Computed values

SrEuAmNbO6 (space group P-1) by DFT-r2SCAN => theoretical minimum direct band gap 0.11 eV, theoretical SOC-corrected band gap 0.07 eV